DFT results

compound  system  functional  remark  result
a-HfO₂ slab with 6.7 surface OH per nm²  reaction O-H* + Hf(OiPr)4 → O-Hf(OiPr)3* + iPrOH (Hf(OiPr)4 = tetraisopropoxohafnium) at a full inhibitor layer of (dimethylamino)trimethylsilane (bound by SiMe3(NMe2) + H* → SiC3H9* + C2H7N; 2.5 per nm²), less one molecule per cell,, slab cell with a surface area of 1.19 nm²  ωB97M-V//r²SCAN+rVV10  not checked against measurements; one patch of a glass that a learned potential made  transition-state energy (relative to the separated reactants) -1.35 eV; activation barrier (from the adsorbed state) 0.03 eV; shift of the transition-state energy by the inhibitor (inhibited less uninhibited surface, each at its best site) 1.40 eV; reaction energy (from the separated reactants to the adsorbed products) -1.63 eV; reaction energy (from the separated reactants to the separated products) -0.92 eV
amorphous Si3N4 with 4.3 NH2 and 4.3 NH per nm²  reaction N-H* + Ru(EtCp)2 → N-Ru(EtCp)* + EtCpH (Ru(EtCp)2 = bis(ethylcyclopentadienyl)ruthenium) at a full inhibitor layer of 1,2-ethanedithiol (bound by ethanedithiol + NH2* → C2H5S2* + NH3; 3.4 per nm²), 1.16 nm² cell  rev-vdW-DF2//r²SCAN+rVV10  not checked against measurements; an unconfirmed saddle; its edge-sharing tetrahedra may be unusually reactive; one patch of a glass that a learned potential made; the reference layer relaxed to a lower form; the slab has a lower form  transition-state energy (relative to the separated reactants) 2.63 eV; shift of the transition-state energy by the inhibitor (inhibited less uninhibited surface, each at its best site) 1.01 eV
bare Cu(111)  reaction HfCl4 → HfCl3* + Cl* at a full inhibitor layer of butylsilane (bound by SiH3(nBu) → SiC4H11* + ½ H2; 6.1 per nm²), 1.48 nm² cell  r²SCAN+rVV10  not checked against measurements; a surface atom is drawn up, over an unknown barrier; from a constrained structure, not a true saddle  transition-state energy (relative to the separated reactants) 4.68 eV; activation barrier (from the adsorbed state) 4.98 eV; shift of the transition-state energy by the inhibitor (inhibited less uninhibited surface, each at its best site) 5.79 eV
amorphous MoO₃ with 4.1 × 10¹⁴ OH/cm² (model of Mo native oxide)  reaction [C5H4N]H* + Hf(NMe2)4 → [C5H4N]Hf(NMe2)3* + HNMe2 (Hf(NMe2)4 = tetrakis(dimethylamido)hafnium) at a full inhibitor layer of pyridine (bound by pyridine → C5H4N* + H*; 2.0 per nm²), slab cell with a surface area of 1.46 nm²  HSE06-D3(BJ)//r²SCAN+rVV10  not checked against measurements; from a constrained structure, not a true saddle; its electronic state is in doubt; one patch of a glass that a learned potential made  transition-state energy (relative to the separated reactants) -0.66 eV; activation barrier (from the adsorbed state) 0.38 eV
clean TiN(100) surface  reaction [C4H10Si]H* + Ru(EtCp)2 → [C4H10Si]Ru(EtCp)* + EtCpH (Ru(EtCp)2 = bis(ethylcyclopentadienyl)ruthenium) at a full inhibitor layer of butylsilane (bound by SiH3(nBu) → SiC4H11* + ½ H2; 5.6 per nm²), less one molecule per cell,, slab cell with a surface area of 1.78 nm²  r²SCAN+rVV10  not checked against measurements; from a constrained structure, not a true saddle; other bonds change too  transition-state energy (relative to the separated reactants) 5.14 eV; activation barrier (from the adsorbed state) 5.77 eV
bare ruthenium(0001)  reaction HfCp2Me2 → C12H15Hf* + H* (by C-H scission; HfCp2Me2 = bis(cyclopentadienyl)dimethylhafnium) at a full inhibitor layer of acetic acid (bound by AcOH → C2H3O2* + ½ H2; 7.6 per nm²), less one molecule per cell,, slab cell with a surface area of 1.57 nm²  r²SCAN+rVV10  not checked against measurements; a higher saddle may lie on the way; from a constrained structure, not a true saddle; the inhibitors move aside, over an unknown barrier  transition-state energy (relative to the separated reactants) 2.22 eV; activation barrier (from the adsorbed state) 2.72 eV; shift of the transition-state energy by the inhibitor (inhibited less uninhibited surface, each at its best site) 3.61 eV
bare cobalt(0001)  reaction [C4H7O]* + Ru(tmm)(CO)3 → [C4H7O]Ru(tmm)(CO)2* + CO (Ru(tmm)(CO)3 = tricarbonyl(trimethylenemethane)ruthenium) at a full inhibitor layer of butanal (bound by butanal → C4H7O* + ½ H2; 6.1 per nm²), slab cell with a surface area of 1.47 nm²  optB88-vdW//r²SCAN+rVV10  not checked against measurements; from a constrained structure, not a true saddle  transition-state energy (relative to the separated reactants) 5.83 eV; activation barrier (from the adsorbed state) 6.34 eV
bare W(110)  reaction Mo(C6H6)2 → C12H11Mo* + H* (by C-H scission) at a full inhibitor layer of butanethiol (bound by BuSH → C4H9S* + ½ H2; 6.1 per nm²), 1.48 nm² cell  rev-vdW-DF2//r²SCAN+rVV10  not checked against measurements; a structure isn't fully relaxed; from a constrained structure, not a true saddle; the inhibitors move aside, over an unknown barrier  transition-state energy (relative to the separated reactants) 6.43 eV; shift of the transition-state energy by the inhibitor (inhibited less uninhibited surface, each at its best site) 9.63 eV
model of the native oxide film on cobalt, wurtzite CoO(0001) with bridging OH at a surface density of 5.7 nm⁻²  reaction Ru(tmm)(CO)3 → C7H5O3Ru* + H* (by C-H scission; Ru(tmm)(CO)3 = tricarbonyl(trimethylenemethane)ruthenium) at a full inhibitor layer of butanethiol (bound by BuSH + OH* → C4H9S* + H2O; 5.7 per nm²), slab cell with a surface area of 1.40 nm²  r²SCAN+rVV10  not checked against measurements; a structure isn't fully relaxed; from a constrained structure, not a true saddle  transition-state energy (relative to the separated reactants) 6.10 eV; activation barrier (from the adsorbed state) 6.48 eV; shift of the transition-state energy by the inhibitor (inhibited less uninhibited surface, each at its best site) 5.87 eV
hydroxylated m-ZrO₂(1̄11) surface (4.5 bridging OH/nm²)  reaction Mo(cht)(CO)3 → Mo(cht)(CO)2* + CO (Mo(cht)(CO)3 = tricarbonyl(cycloheptatriene)molybdenum), slab cell with a surface area of 1.33 nm²  optB88-vdW//r²SCAN+rVV10  r2SCAN+rVV10 missed its lab check on barriers; the saddle may be that of another motion  transition-state energy (relative to the separated reactants) 0.78 eV
AlN(0001), with NH2 on three in four of the top Al atoms and NH3 on the rest, carrying the product of Ru(chd)(CO)3 → Ru(chd)(CO)2* + CO  reaction Ru(chd)(CO)2* + H2 → Ru(chd)(CO)(H2)* + CO (with further changes of bonds), slab cell with a surface area of 1.00 nm²  HSE06-D3(BJ)//r²SCAN+rVV10  not checked against measurements; a higher saddle may lie on the way; the ligand could probably leave far faster unaided; the polar slab has an unscreened field; the reference surface relaxed to a lower form; the saddle may be that of another motion; the surface rearranged as it relaxed  transition-state energy (relative to the separated reactants) 1.87 eV
clean distorted cubic-phase TaN(100)  reaction [C2H5O]* + Hf(NMe2)4 → NMe2* + [C2H5O]Hf(NMe2)3 (Hf(NMe2)4 = tetrakis(dimethylamido)hafnium) at a full inhibitor layer of ethanol (bound by EtOH → C2H5O* + ½ H2; 7.8 per nm²), less one molecule per cell,, slab cell with a surface area of 1.54 nm²  r²SCAN+rVV10  not checked against measurements; a structure isn't fully relaxed; from a constrained structure, not a true saddle; the ideal slab's distortion is peculiar to this cell  transition-state energy (relative to the separated reactants) 4.10 eV
bare Pt(111)  reaction Ru(tmm)(CO)3 → Ru(tmm)(CO)2* + CO* (Ru(tmm)(CO)3 = tricarbonyl(trimethylenemethane)ruthenium) at a full inhibitor layer of acetic acid (bound by AcOH → C2H3O2* + ½ H2; 7.2 per nm²), 1.67 nm² cell  optB88-vdW//r²SCAN+rVV10  not checked against measurements; from a constrained structure, not a true saddle; the inhibitors move aside, over an unknown barrier  transition-state energy (relative to the separated reactants) 3.24 eV; activation barrier (from the adsorbed state) 3.68 eV; shift of the transition-state energy by the inhibitor (inhibited less uninhibited surface, each at its best site) 6.27 eV
a-SiO₂ slab with 4.1 surface OH per nm²  reaction O-[C3H9Si]* + Ru(EtCp)(NC4H4) → O-Ru(NC4H4)* + [C3H9Si]EtCp (Ru(EtCp)(NC4H4) = (ethylcyclopentadienyl)(pyrrolyl)ruthenium) at a full inhibitor layer of (dimethylamino)trimethylsilane (bound by SiMe3(NMe2) + H* → SiC3H9* + C2H7N; 2.8 per nm²), slab cell with a surface area of 1.45 nm²  HSE06-D3(BJ)//r²SCAN+rVV10  not checked against measurements; from a constrained structure, not a true saddle; one patch of a glass that a learned potential made; the slab has a lower form  transition-state energy (relative to the separated reactants) 4.15 eV; activation barrier (from the adsorbed state) 4.83 eV
bare molybdenum(110)  reaction MoO2Cl2 → MoO2Cl* + Cl* at a full inhibitor layer of hexanethiol (bound by HexSH → C6H13S* + ½ H2; 5.9 per nm²), less one molecule per cell,, slab cell with a surface area of 1.54 nm²  optB88-vdW//r²SCAN+rVV10  not checked against measurements; the inhibitors move aside, over an unknown barrier; the reference layer relaxed to a lower form; the top may be a constrained point on the way into the layer  transition-state energy (relative to the separated reactants) -0.26 eV
bare NiSi(010), in the setting Pnma, whose b is the shortest axis  reaction [C6H5N]H* + Ru(EtCp)2 → [C6H5N]Ru(EtCp)* + EtCpH (Ru(EtCp)2 = bis(ethylcyclopentadienyl)ruthenium) at a full inhibitor layer of aniline (bound by aniline → C6H6N* + H*; 2.7 per nm²), 1.13 nm² cell  r²SCAN+rVV10  not checked against measurements; from a constrained structure, not a true saddle; other bonds change too; the slab has a lower form  transition-state energy (relative to the separated reactants) 2.92 eV; activation barrier (from the adsorbed state) 3.90 eV
disordered RuO₂ adlayer on Ru(0001) with surface OH coverage of 3.8 per nm² (model of native RuOx on Ru)  reaction Ru(tmm)(CO)3 → Ru(tmm)(CO)2* + CO (Ru(tmm)(CO)3 = tricarbonyl(trimethylenemethane)ruthenium) at a full inhibitor layer of 3-hexyne (bound by hexyne → C6H10*; 0.6 per nm²), slab cell with a surface area of 1.57 nm²  rev-vdW-DF2//r²SCAN+rVV10  not checked against measurements; a spectator ligand has slipped on or left its metal; from a constrained structure, not a true saddle; its electronic state is in doubt; one patch of a glass that a learned potential made; the true top may be higher  transition-state energy (relative to the separated reactants) 0.78 eV; shift of the transition-state energy by the inhibitor (inhibited less uninhibited surface, each at its best site) 0.19 eV
OH/H-terminated Si(100)-(2×1) (one of each per dimer, all OH on the same side of the dimer row)  reaction Si-H* + MoCl5 → Si-Cl* + MoHCl4 at a full inhibitor layer of (dimethylamino)trimethylsilane (bound by SiMe3(NMe2) + H* → SiC3H9* + C2H7N; 3.4 per nm²), less one molecule per cell,, slab cell with a surface area of 1.18 nm²  rev-vdW-DF2//r²SCAN+rVV10  not checked against measurements; an unconfirmed saddle  transition-state energy (relative to the separated reactants) 0.48 eV; shift of the transition-state energy by the inhibitor (inhibited less uninhibited surface, each at its best site) 0.73 eV
GaN(0001) with 3/4 ML OH and 1/4 ML H₂O on the top-layer Ga atoms  reaction O-H* + Hf(NMe2)4 → O-Hf(NMe2)3* + HNMe2 (with further changes of bonds; Hf(NMe2)4 = tetrakis(dimethylamido)hafnium), slab cell with a surface area of 1.05 nm²  optB88-vdW//r²SCAN+rVV10  r2SCAN+rVV10 missed its lab check on barriers; a lower path may exist; the polar slab has an unscreened field; the slab has a lower form  transition-state energy (relative to the separated reactants) -0.84 eV